the gas-phase reaction Ba(acnac)2 → Ba(acnac) + acnac, acnac: 4-methylamino-3-penten-2-onato by a collision-limit estimate on r²SCAN-D4//PBE0-D3(BJ) (remark: not checked against measurements) => log10 k_∞ (s⁻¹), upper bound, 200 °C -24.6, log10 k_∞ (s⁻¹), upper bound, 300 °C -16.8, log10 k_∞ (s⁻¹), upper bound, 400 °C -11.3
gaseous Si(OH)4, name: tetrahydroxysilane by ωB97M-V//ωB97X-D3(BJ) => cation relaxation energy (E_relaxed − E_neutral geometry) -0.84 eV
one Al atom on free-standing monolayer 1H-WSe2 with a vacancy of one W and three of its Se neighbours (cut from the upper face), where it lands from above by r²SCAN+rVV10 (remark: this method missed its lab check) => Δz from the sheet mid-plane (positive upward) 2.46 angstrom
hcp Ru (10-13)[1-210] symmetric tilt grain boundary containing Cu, lowest-energy site, one solute atom per 0.67 nm² by r2SCAN meta-GGA => closest Cu-Ru separation at the solute atom 2.50 angstrom, net Bader charge of the Cu solute 0.05 e, site volume of the Cu solute from Voronoi tessellation 14.0 Å3
amorphous InGaZnO4, Ga atom (bonded to 4 O; 3.75 Å from the defect) at an O vacancy (charge +2; the missing O was bonded to 2 In and 1 Ga; nearest metals In at 2.3 Å, Ga at 2.9 Å, In at 3.0 Å, Ga at 3.7 Å and Ga at 3.8 Å) by HSE06 on r²SCAN geometries (remark: such values missed their lab check; a learned potential made the glass) => ⁷¹Ga QCC (C_Q) -15.6 MHz
gaseous W(OH)3⁻, triplet, anion of: trihydroxotungsten by PBE0-D3(BJ)//ωB97X-D3(BJ) (remark: the singlet is spin-contaminated, so the true gap is probably about twice this) => singlet–triplet electronic energy gap (E_S − E_T) 0.43 eV
alpha-quartz SiO2 in P3221, N on O's site, charge +1, spin 1, about C1 symmetry, nucleus: O with 2 Si at 1.58 to 1.63 Å, 2.66 Å from the atom with the most spin by HSE06 hybrid DFT (remark: HSE06, which gave the structure, may spread the hole too far) => atomic p spin population ρ_p (PAW sphere) 0.025 electrons
Y dopant on the Zr site at the 180° (100) domain wall in orthorhombic Pca2_1 ZrO2, same tetragonal distortion in both domains, no polar-layer offset, q = -1, defect at nonpolar parent coordinates (0, 0, 0), 51 Å² of DW per defect by HSE06 on r²SCAN+rVV10 geometries (remark: not checked against measurements; uncorrected for its images' field, which can attract the wall) => unsigned energy difference of the defect between the two domains 0.003 eV
Si, C-Zn pair (C_Si–Zn_Si), charge 0, spin 1, about C3v symmetry, nucleus: Si with 3 Si at 2.35 Å and 1 Zn at 2.55 Å, with the most spin, mean of 3 alike by HSE06 hybrid DFT => atomic spin population (Voronoi partitioning) 0.273 electrons, site-projected net spin of s character (PAW sphere) 0.015 electrons, atomic p spin population ρ_p (PAW sphere) 0.106 electrons, d contribution to the site's PAW-sphere spin magnetisation 0.003 electrons
reaction WH2Cl3(g) + e⁻ → WHCl3⁺(g) + H⁻(g) + e⁻ by PBE0-D3(BJ)//ωB97X-D3(BJ) (remark: not checked against measurements; a structure keeps a stray imaginary mode) => thermochemical onset at 0 K 9.76 eV
gaseous RuCp(CO)⁺, singlet, cation of: carbonyl(cyclopentadienyl)ruthenium by ωB97X-D3(BJ) => net Hirshfeld charge on the Ru atom 0.52 e, Hirshfeld fragment charge of Cp 0.38 e, Hirshfeld charge on the CO ligand 0.10 e
Pca2₁ HfO2 with 6.25% Ti on the cation sites, in-plane cell vectors of the polar phase's (111) plane scaled by 0% biaxial strain, own orientation of lowest energy, one special quasi-random Hf30Ti2O64 cell by r²SCAN+rVV10 => CN_eff(Ti) 6.0, average first-shell bond length of Ti 2.022 angstrom, CN_eff(Hf) 6.8, average first-shell bond length of Hf 2.129 angstrom, CN_eff(O) 3.4, average first-shell bond length of O 2.120 angstrom
Cu(acac)2/Cu(111), acac: acetylacetonate by detailed balance with unit sticking on rev-vdW-DF2 (remark: this method missed its lab check on binding energies) => log10 k_des (s⁻¹) at 200 °C 1.6, log10 k_des (s⁻¹) at 300 °C 4.4, log10 k_des (s⁻¹) at 400 °C 6.4
gaseous GeH3(SiH3)⁻, doublet, anion of: (silyl)germane by ωB97X-D3(BJ) (remark: the ion is at best metastable) => net Hirshfeld charge on the Ge atom -0.09 e, q_min (Hirshfeld, one terminal H on central Ge) -0.15 e, max. Hirshfeld charge per terminal H on central Ge -0.13 e, net Hirshfeld charge of the SiH3 fragment -0.50 e, Ge Hirshfeld spin population 0.33, lowest spin population from Hirshfeld analysis for a terminal hydrogen attached to the germanium centre 0.01
hydroxylated α-Al2O3(0001) termination with 15.3 μ-OH/nm², C atom (in C3H7Cl2Si; bonded to 3 H and C) of the adsorbed product of the step O-H* + Si(nPr)Cl3 → O-Si(nPr)Cl2* + HCl, 0.73 nm⁻² coverage by PBEsol ΔSCF on r²SCAN+rVV10 geometries (remark: not checked against measurements; the product may have lower forms) => core-level C 1s binding-energy shift (relative to C bonded to 3 H and C in gaseous Si(nPr)Cl3) -1.76 eV
BN in F-43m, coherent (111) twin boundary, twinned by rotation, not reflection, both in-plane axes shortened by 2%, boundary recurring every 36 Å by r2SCAN meta-GGA (remark: not checked against measurements; a shift away from the gap comes only from the repetition) => theoretical band gap reduction -0.048 eV, valence band maximum relative to that of the perfect crystal 0.013 eV, conduction band offset relative to the perfect crystal (positive upward) 0.061 eV
the second transition state in the aqueous cleavage of the Ge-H bond of Ge(SiH3)(OH)2-H (a cluster model of SiGe) by HF2⁻, 3 further explicit waters, etchant at 1 mol/L, associative path; at this point: Ge-H breaks and H transfer by B3LYP-D4/C-PCM => r(Ge–H_leaving) 1.917 angstrom, unsigned wavenumber of the imaginary mode 423 cm^-1
the aqueous cleavage of the V-O bond of VO(OH)2-OVO(OH)2 (a cluster model of V2O5) by F⁻, 3 further explicit waters, etchant at 1 mol/L, a path on which the metal first binds the new group by r²SCAN-D4/SMD//B3LYP-D4 (remark: this method missed its lab check; in ωB97M-V/SMD it lies below a neighboring minimum, so is no barrier from that side; includes the metal's uptake of water; the metal may hold too few waters; forms with a further bridge, which can be much lower, were left out) => G(TS2, 2 H transfers) − G(separated reactants) at 25 °C -6.5 kJ mol⁻¹
aqueous 1:1 reaction of [Ga(H2O)6]³⁺ with the SO3²⁻ anion yielding [Ga(SO3)(H2O)5]⁺ plus H2O, ligand, in any protonation state: sulfite by LC-ωPBE-D3(BJ)/SMD//B3LYP-D4 with no outer waters (remark: the same calculation in ωB97M-V/SMD missed its lab check; the method's mean absolute error on like measurements is 8.8 log units) => log₁₀ K_bind (25 °C) 27.1
m-HfO2, Ti interstitial (Ti_i), charge +1, spin 1/2, about Ci symmetry, nucleus: O with 4 Hf at 2.14 to 2.24 Å, 4.81 Å from the atom with the most spin, mean of 2 alike by HSE06 hybrid DFT => smallest-magnitude principal value of the ¹⁷O hyperfine tensor -0.85 MHz, ¹⁷O principal hyperfine coupling constant (middle by magnitude) -0.89 MHz, principal component of A(¹⁷O) with the largest absolute value -1.66 MHz, core spin-polarisation contribution to A_iso(¹⁷O) 0.12 MHz
Y/Cl co-substituted anatase TiO2 with 1 Y on the Ti sublattice and 1 Cl on the O sublattice per 16 f.u., lowest-energy config. found, stress = 0, SG Pm, ideal anatase axes a ≤ b by DFT (PBEsol) (remark: not checked against measurements) => unit cell parameter a 3.802 angstrom, b-axis length 3.829 angstrom, length of lattice vector c 9.733 angstrom, V per formula unit 35.42 Å3, largest cell-angle deviation Δθ_max from 90° 0.6 deg
gas-phase reaction SeH(NEtMe) → SeH(NHMe) + C2H4 by ωB97M(2)//PBE0-D3(BJ) (remark: not checked against measurements) => ΔH‡ (298 K), one step 277.3 kJ mol⁻¹
gaseous As2, name: diarsenic by PBE0-D3(BJ)//ωB97X-D3(BJ) (remark: not checked against measurements) => vertical first electron affinity 0.81 eV, adiabatic EA 0.97 eV, vertical detachment energy (VDE) of the anion 1.03 eV
gaseous HfCp2Me2, name: bis(cyclopentadienyl)dimethylhafnium by ωB97M-V//ωB97X-D3(BJ) (remark: an electronic state is unsure) => C 2p character of the vertically ionized orbital 87 %, Hf 5d character of the vertically ionized orbital 9 %, r_rms (ionized orbital, vertical ionization) 2.6 angstrom